Relaxed structures from a DFT study of S on N's site at the perfect basal screw dislocation in GaN (P63mc)

They can include metastable forms and reference structures, such as a clean host or a free molecule. Learned potentials proposed many of the starting structures, and made any amorphous part.

The defect in the dipole's cell (Ga288N287S, charge +1), relaxed in r2SCAN:
576
Lattice="16.6421 -15.5336 1.5917 16.5744 15.5336 -1.592 0 0 12.7345" pbc="T T T"
N 23.266 7.472 -0.705
Ga 10.367 8.074 -0.624
N 12.208 7.447 -0.472
Ga 21.425 8.112 -0.526
N 21.435 10.057 -0.499
Ga 12.214 10.664 -0.485
N 21.432 4.892 -0.41
Ga 12.217 5.497 -0.415
N 17.736 7.463 -0.41
Ga 15.894 8.095 -0.4
N 15.901 10.043 -0.401
Ga 17.738 10.685 -0.399
Ga 21.4 2.945 -0.26
N 15.897 4.866 -0.315
Ga 17.727 5.516 -0.33
N 17.736 12.634 -0.323
Ga 15.899 13.267 -0.298
N 12.2 2.262 -0.183
N 17.697 2.27 -0.152
Ga 15.87 2.917 -0.151
N 15.926 -0.319 0.142
Ga 17.751 0.325 0.119
N 21.457 -0.307 0.227
Ga 12.237 0.318 0.183
N 3.86 2.276 0.209
Ga 29.75 2.914 0.187
N 17.767 -2.902 0.332
Ga 15.926 -2.269 0.304
Ga 23.265 0.348 0.304
N 26.077 2.248 0.295
N 12.245 -2.914 0.39
Ga 21.466 -2.273 0.435
N 10.428 -0.322 0.379
Ga 10.412 -2.265 0.532
N 10.405 -5.488 0.646
N 23.299 -2.909 0.641
Ga 7.608 2.903 0.563
N 7.611 4.853 0.614
Ga 26.089 5.538 0.605
Ga 23.307 -4.866 0.662
Ga 24.379 3.037 0.687
N 27.018 -5.507 0.944
Ga 6.701 -4.84 0.934
N 24.243 4.916 0.923
Ga 24.202 8.092 0.876
N 6.691 -2.889 0.963
Ga 9.442 5.486 0.968
N 9.431 7.44 0.956
Ga 27.031 -2.277 1.067
N 20.496 7.479 1.081
Ga 13.134 8.084 1.127
N 13.14 10.033 1.112
Ga 20.504 10.686 1.112
N 28.86 -2.92 1.205
Ga 4.854 -2.267 1.174
N 27.041 -0.324 1.214
N 9.39 2.248 1.245
N 13.144 4.858 1.2
Ga 20.479 5.543 1.167
N 14.975 7.454 1.193
Ga 18.653 8.107 1.175
N 18.663 10.053 1.186
Ga 14.977 10.675 1.192
Ga 6.644 0.352 1.318
N 18.652 4.878 1.268
Ga 14.976 5.504 1.265
N 14.978 12.625 1.279
Ga 18.66 13.271 1.277
N 4.838 -0.317 1.39
Ga 28.857 0.316 1.409
N 20.412 2.281 1.364
Ga 13.127 2.911 1.4
Ga 18.587 2.927 1.411
N 32.538 -0.317 1.455
Ga 1.151 0.33 1.48
N 14.96 2.27 1.461
N 15.004 -13.263 1.72
N 18.69 -0.315 1.742
Ga 14.995 0.322 1.714
Ga 18.681 -12.611 1.751
N 13.173 -0.322 1.79
Ga 20.511 0.338 1.767
N 28.816 2.262 1.772
Ga 4.794 2.927 1.841
N 18.697 -10.661 1.911
Ga 15.018 -10.029 1.917
N 15.007 -2.909 1.911
Ga 18.686 -2.27 1.916
Ga 26.999 2.911 1.948
N 13.179 -10.673 1.977
Ga 20.534 -10.022 2.001
N 15.007 -8.08 1.991
Ga 18.692 -7.442 2.011
N 18.693 -5.491 2.004
Ga 15.008 -4.858 1.995
N 20.524 -2.914 2.016
Ga 13.169 -2.27 1.956
Ga 9.443 0.321 1.961
N 6.589 2.243 2.027
N 20.532 -8.073 2.1
Ga 13.17 -7.443 2.056
N 13.17 -5.496 2.073
Ga 20.533 -4.869 2.075
N 24.32 -0.379 2.083
N 9.474 -8.064 2.222
N 9.462 -2.903 2.165
Ga 24.276 -2.325 2.233
N 26.993 4.854 2.163
Ga 6.662 5.487 2.196
Ga 24.236 -7.456 2.307
N 24.245 -5.497 2.28
Ga 9.472 -4.851 2.254
N 7.633 -5.491 2.505
Ga 26.092 -4.882 2.527
Ga 7.64 -2.252 2.545
N 23.268 7.424 2.487
N 26.094 -2.934 2.62
S 23.183 2.194 2.617
N 10.387 4.85 2.6
Ga 23.271 5.467 2.572
Ga 10.368 8.071 2.563
N 12.209 7.446 2.712
Ga 21.432 8.096 2.662
N 21.438 10.045 2.685
Ga 12.216 10.661 2.701
N 3.923 -2.898 2.765
Ga 29.784 -2.277 2.824
N 7.686 -0.31 2.758
Ga 26.071 0.298 2.822
Ga 10.374 2.906 2.835
N 21.393 4.924 2.778
Ga 12.218 5.496 2.769
N 17.737 7.463 2.775
Ga 15.894 8.094 2.785
N 15.901 10.042 2.783
Ga 17.737 10.687 2.786
N 15.899 4.866 2.871
Ga 17.729 5.516 2.858
N 17.736 12.635 2.861
Ga 15.899 13.266 2.887
N 2.078 -0.314 3.046
N 29.786 -0.326 2.986
Ga 3.903 0.341 3.031
N 12.2 2.262 3.002
Ga 15.874 2.917 3.04
Ga 21.13 3.031 2.964
Ga 31.614 0.321 3.064
N 17.709 2.277 3.05
N 17.76 -13.258 3.32
Ga 15.931 -12.618 3.326
N 15.925 -0.318 3.325
Ga 17.749 0.327 3.304
N 21.433 -0.363 3.426
Ga 12.237 0.318 3.366
N 3.861 2.276 3.392
Ga 29.759 2.911 3.37
N 15.937 -10.669 3.495
Ga 17.774 -10.026 3.509
N 17.767 -2.904 3.516
Ga 15.926 -2.269 3.488
N 21.462 -10.656 3.594
Ga 12.261 -10.031 3.596
N 17.769 -8.077 3.595
Ga 15.931 -7.442 3.584
N 15.932 -5.492 3.588
Ga 17.77 -4.857 3.587
N 12.245 -2.915 3.574
Ga 21.433 -2.324 3.621
N 10.427 -0.323 3.562
Ga 23.293 0.02 3.633
N 26.032 2.237 3.552
N 12.24 -8.083 3.655
Ga 21.463 -7.448 3.707
N 21.467 -5.49 3.69
Ga 12.245 -4.86 3.671
Ga 10.411 -2.266 3.715
Ga 7.608 2.903 3.746
Ga 10.405 -7.436 3.808
N 10.405 -5.492 3.834
N 23.3 -2.897 3.834
N 7.612 4.853 3.798
Ga 26.061 5.498 3.801
N 23.301 -8.091 3.878
Ga 23.308 -4.866 3.852
N 27.019 -5.512 4.133
Ga 6.7 -4.842 4.118
N 6.691 -2.89 4.146
N 9.431 7.439 4.141
Ga 24.201 8.087 4.056
N 24.226 4.844 4.168
Ga 9.442 5.485 4.153
Ga 27.03 -2.289 4.254
N 20.495 7.483 4.276
Ga 13.134 8.083 4.312
N 13.14 10.032 4.298
Ga 20.505 10.684 4.294
N 28.861 -2.924 4.39
Ga 4.855 -2.266 4.357
N 27.042 -0.339 4.407
N 9.39 2.248 4.429
Ga 24.331 2.911 4.399
N 13.144 4.858 4.385
Ga 14.976 5.504 4.45
Ga 20.479 5.554 4.391
N 14.975 7.453 4.377
Ga 18.652 8.109 4.36
N 18.663 10.053 4.369
Ga 14.978 10.674 4.377
Ga 6.644 0.353 4.501
N 18.655 4.876 4.459
N 14.979 12.623 4.463
Ga 18.66 13.27 4.461
N 4.838 -0.317 4.574
N 32.538 -0.318 4.638
Ga 28.861 0.307 4.595
N 14.96 2.27 4.649
N 20.416 2.273 4.598
Ga 13.127 2.911 4.585
Ga 18.589 2.927 4.643
Ga 1.152 0.329 4.663
N 15.01 -13.265 4.903
Ga 18.682 -12.612 4.934
N 18.677 -0.318 4.927
Ga 14.995 0.321 4.899
N 13.172 -0.323 4.974
Ga 20.496 0.325 4.954
N 28.842 2.253 4.956
Ga 4.795 2.927 5.024
N 18.697 -10.661 5.095
Ga 15.019 -10.03 5.101
N 15.007 -2.909 5.094
Ga 13.168 -2.271 5.14
Ga 18.682 -2.272 5.105
Ga 9.444 0.32 5.144
Ga 27.042 2.909 5.123
N 13.182 -10.676 5.163
Ga 20.534 -10.023 5.184
N 15.008 -8.08 5.175
Ga 13.17 -7.444 5.24
Ga 18.691 -7.443 5.195
N 18.692 -5.492 5.189
Ga 15.008 -4.858 5.179
N 20.52 -2.917 5.221
N 6.589 2.243 5.21
N 20.532 -8.073 5.284
N 13.17 -5.497 5.256
Ga 20.532 -4.87 5.271
N 9.462 -2.904 5.348
N 24.3 -0.374 5.29
N 9.465 -8.089 5.408
Ga 9.471 -4.851 5.438
N 27.004 4.85 5.351
Ga 6.662 5.486 5.38
Ga 24.236 -7.457 5.492
N 24.244 -5.498 5.467
Ga 24.262 -2.325 5.464
N 7.633 -5.495 5.685
Ga 26.089 -4.881 5.713
Ga 7.64 -2.251 5.728
N 23.265 7.45 5.672
Ga 10.367 8.074 5.748
N 26.086 -2.929 5.807
N 10.386 4.849 5.784
Ga 23.263 5.506 5.763
N 3.923 -2.899 5.948
N 7.686 -0.31 5.941
N 12.208 7.447 5.896
Ga 21.43 8.108 5.852
N 21.436 10.053 5.871
Ga 12.214 10.662 5.885
Ga 29.785 -2.278 6.009
Ga 26.078 0.307 6.005
N 23.198 2.224 5.95
Ga 10.374 2.906 6.019
N 21.427 4.877 5.956
Ga 12.217 5.497 5.953
Ga 17.728 5.516 6.048
N 17.736 7.462 5.959
Ga 15.894 8.094 5.97
N 15.901 10.042 5.967
Ga 17.739 10.685 5.971
N 17.737 12.633 6.045
Ga 21.395 2.929 6.125
N 15.898 4.865 6.056
Ga 15.9 13.266 6.07
N 2.079 -0.314 6.23
N 29.789 -0.328 6.173
Ga 3.903 0.341 6.214
Ga 31.616 0.32 6.248
N 12.2 2.262 6.186
N 17.699 2.272 6.248
Ga 15.87 2.917 6.231
N 17.761 -13.259 6.504
Ga 15.933 -12.618 6.511
N 15.921 -0.32 6.511
Ga 17.745 0.324 6.493
N 21.45 -0.323 6.591
Ga 12.237 0.318 6.55
N 3.862 2.276 6.576
Ga 29.764 2.913 6.558
N 15.939 -10.669 6.679
Ga 17.775 -10.026 6.693
N 17.764 -2.904 6.703
Ga 15.923 -2.269 6.673
N 10.428 -0.323 6.745
Ga 23.259 0.33 6.718
N 25.992 2.249 6.681
N 21.462 -10.656 6.778
Ga 12.263 -10.027 6.779
N 12.24 -8.081 6.838
N 17.77 -8.076 6.78
Ga 15.931 -7.442 6.768
N 15.931 -5.492 6.772
Ga 17.769 -4.856 6.772
N 12.245 -2.917 6.758
Ga 21.459 -2.282 6.805
Ga 21.463 -7.45 6.892
N 21.467 -5.497 6.876
Ga 12.244 -4.862 6.854
Ga 10.412 -2.265 6.899
Ga 7.607 2.903 6.93
Ga 10.401 -7.444 6.987
N 10.403 -5.497 7.016
Ga 23.306 -4.87 7.042
N 23.293 -2.913 7.03
N 7.611 4.852 6.982
Ga 26.055 5.498 6.982
N 23.302 -8.092 7.063
Ga 24.203 8.097 7.24
N 27.017 -5.508 7.319
Ga 6.702 -4.841 7.3
N 6.691 -2.89 7.329
N 24.221 4.854 7.335
Ga 9.442 5.486 7.336
N 9.431 7.439 7.325
Ga 27.029 -2.28 7.439
Ga 24.21 2.908 7.413
Ga 4.855 -2.267 7.54
N 20.499 7.463 7.454
Ga 13.134 8.085 7.495
Ga 18.658 8.101 7.544
N 13.14 10.034 7.482
Ga 20.504 10.688 7.479
N 28.858 -2.922 7.575
N 27.043 -0.329 7.585
N 9.389 2.248 7.612
N 13.143 4.859 7.569
N 18.661 4.873 7.639
Ga 14.975 5.504 7.634
Ga 20.493 5.518 7.553
N 14.974 7.454 7.561
N 18.665 10.049 7.553
Ga 14.977 10.675 7.561
N 14.978 12.624 7.646
Ga 18.66 13.271 7.644
Ga 6.644 0.352 7.685
N 20.46 2.273 7.75
N 4.838 -0.318 7.757
N 32.541 -0.319 7.822
Ga 1.153 0.329 7.847
Ga 28.859 0.314 7.776
N 14.957 2.269 7.835
Ga 13.125 2.912 7.77
Ga 18.635 2.924 7.805
N 15.014 -13.265 8.09
Ga 18.683 -12.611 8.118
N 18.684 -0.317 8.108
Ga 14.993 0.321 8.085
Ga 20.503 0.337 8.13
N 28.815 2.261 8.13
N 13.172 -0.323 8.158
Ga 4.794 2.926 8.208
N 13.185 -10.674 8.346
N 18.698 -10.661 8.279
Ga 15.021 -10.028 8.285
N 15.006 -2.909 8.28
Ga 13.168 -2.271 8.324
Ga 18.688 -2.269 8.286
Ga 9.443 0.32 8.328
Ga 26.995 2.913 8.281
Ga 20.534 -10.023 8.369
N 15.008 -8.079 8.359
Ga 13.17 -7.443 8.423
Ga 18.694 -7.439 8.379
N 13.17 -5.497 8.44
N 18.696 -5.488 8.372
Ga 15.008 -4.857 8.362
N 20.528 -2.902 8.396
N 24.297 -0.321 8.419
N 6.589 2.243 8.394
N 20.532 -8.074 8.469
Ga 20.536 -4.858 8.451
N 9.463 -2.902 8.531
N 26.999 4.853 8.529
N 9.463 -8.088 8.591
Ga 9.473 -4.85 8.62
Ga 24.252 -2.271 8.623
Ga 6.662 5.486 8.564
Ga 24.236 -7.457 8.677
N 24.245 -5.5 8.651
N 7.635 -5.487 8.869
Ga 26.083 -4.867 8.895
Ga 7.64 -2.251 8.911
Ga 23.266 5.508 8.93
N 23.267 7.454 8.852
Ga 10.366 8.079 8.93
N 26.075 -2.912 8.987
N 10.386 4.849 8.967
Ga 21.428 8.102 9.029
N 3.923 -2.897 9.132
N 7.687 -0.31 9.124
N 23.185 2.23 9.075
N 21.429 4.879 9.14
Ga 12.215 5.499 9.136
N 12.206 7.449 9.079
N 17.737 7.46 9.141
N 21.436 10.05 9.053
Ga 12.213 10.665 9.067
Ga 29.785 -2.276 9.191
Ga 26.064 0.313 9.18
Ga 10.372 2.906 9.202
N 15.902 4.865 9.238
Ga 17.733 5.512 9.225
Ga 15.896 8.094 9.152
N 15.902 10.042 9.15
Ga 17.739 10.684 9.153
N 17.737 12.633 9.228
Ga 21.392 2.93 9.299
Ga 15.899 13.267 9.253
N 2.079 -0.313 9.414
N 29.791 -0.325 9.352
Ga 3.903 0.342 9.398
Ga 31.617 0.322 9.429
N 12.197 2.262 9.369
N 17.718 2.274 9.416
Ga 15.883 2.916 9.407
N 17.763 -13.259 9.688
Ga 15.937 -12.617 9.694
N 15.926 -0.318 9.693
Ga 12.236 0.318 9.734
Ga 17.752 0.328 9.673
Ga 29.759 2.915 9.729
N 21.45 -0.316 9.773
N 3.861 2.276 9.76
N 15.941 -10.668 9.862
Ga 17.777 -10.024 9.877
N 12.244 -2.916 9.941
N 17.768 -2.902 9.885
Ga 15.927 -2.268 9.855
N 10.427 -0.322 9.929
Ga 23.255 0.345 9.861
N 26.008 2.252 9.866
N 21.462 -10.657 9.961
Ga 12.259 -10.029 9.959
N 12.24 -8.081 10.021
N 17.771 -8.074 9.963
Ga 15.932 -7.44 9.951
N 15.933 -5.491 9.956
Ga 12.244 -4.861 10.037
Ga 17.77 -4.854 9.955
Ga 21.462 -2.273 9.986
Ga 21.464 -7.444 10.075
N 21.47 -5.489 10.057
Ga 10.412 -2.264 10.082
Ga 7.607 2.903 10.114
N 23.3 -8.092 10.246
Ga 10.402 -7.441 10.168
N 10.404 -5.494 10.198
Ga 23.309 -4.855 10.219
N 23.3 -2.895 10.201
N 7.611 4.853 10.165
Ga 26.058 5.507 10.159
Ga 24.205 8.106 10.418
N 27.015 -5.501 10.498
Ga 6.7 -4.838 10.483
N 6.69 -2.888 10.513
Ga 24.224 2.921 10.488
N 24.223 4.865 10.505
Ga 9.441 5.486 10.519
N 9.431 7.439 10.506
Ga 27.028 -2.277 10.617
N 20.499 7.466 10.635
Ga 4.854 -2.264 10.724
Ga 20.492 5.521 10.73
N 14.974 7.454 10.743
Ga 13.134 8.085 10.678
Ga 18.657 8.102 10.725
N 13.14 10.034 10.664
N 18.665 10.049 10.736
Ga 14.977 10.676 10.743
Ga 20.503 10.689 10.66
N 28.858 -2.919 10.756
N 27.047 -0.327 10.758
N 9.389 2.248 10.796
N 13.143 4.859 10.75
N 18.66 4.875 10.823
Ga 14.975 5.505 10.814
N 14.978 12.625 10.829
Ga 18.66 13.272 10.827
N 4.838 -0.316 10.941
Ga 6.644 0.353 10.869
N 20.463 2.28 10.935
Ga 13.125 2.912 10.949
N 32.538 -0.317 11.006
Ga 1.151 0.33 11.031
Ga 28.863 0.314 10.956
N 14.957 2.269 11.009
Ga 18.635 2.925 10.982
N 15.01 -13.264 11.267
Ga 18.682 -12.611 11.303
N 13.173 -0.322 11.341
N 18.688 -0.314 11.291
Ga 14.995 0.321 11.266
Ga 20.507 0.344 11.311
N 28.833 2.26 11.308
Ga 4.794 2.927 11.392
Ga 27.028 2.919 11.439
N 13.184 -10.673 11.525
N 18.697 -10.661 11.463
Ga 15.021 -10.028 11.466
N 15.009 -8.079 11.542
Ga 15.008 -4.857 11.545
N 15.007 -2.908 11.462
Ga 13.168 -2.27 11.507
Ga 18.691 -2.267 11.468
Ga 9.443 0.32 11.512
Ga 20.534 -10.022 11.551
N 20.532 -8.073 11.65
Ga 13.171 -7.442 11.605
Ga 18.694 -7.438 11.562
N 13.171 -5.496 11.623
N 18.698 -5.486 11.555
Ga 20.537 -4.855 11.632
N 20.532 -2.898 11.579
N 24.306 -0.319 11.604
N 6.589 2.244 11.578
N 9.463 -2.899 11.714
N 27.003 4.86 11.706
Ga 6.662 5.487 11.747
N 9.465 -8.079 11.774
N 24.246 -5.498 11.829
Ga 9.473 -4.846 11.802
Ga 24.254 -2.269 11.8
Ga 24.237 -7.455 11.858
N 7.635 -5.481 12.052
Ga 26.084 -4.865 12.077
Ga 7.64 -2.251 12.095
Ga 23.26 5.538 12.091
N 26.078 -2.909 12.17
N 23.199 2.242 12.204
N 10.386 4.85 12.151
N 3.922 -2.896 12.315
N 7.686 -0.309 12.309
Ga 29.785 -2.274 12.374
Ga 26.077 0.3 12.352
Ga 10.373 2.906 12.386
N 29.786 -0.323 12.537
N 2.078 -0.313 12.597
Ga 3.902 0.342 12.582
Ga 31.614 0.322 12.614
N 17.758 -13.258 12.871
Ga 15.929 -12.617 12.878
N 15.938 -10.668 13.046
N 21.462 -10.656 13.145
Ga 12.265 -10.025 13.14
Ga 17.774 -10.025 13.06
N 17.77 -8.075 13.145
Ga 15.931 -7.441 13.134
N 15.932 -5.491 13.139
Ga 17.77 -4.854 13.137
N 12.242 -8.078 13.204
N 21.468 -5.496 13.237
Ga 12.246 -4.859 13.221
Ga 10.406 -7.432 13.347
Ga 21.464 -7.449 13.256
N 23.302 -8.092 13.428
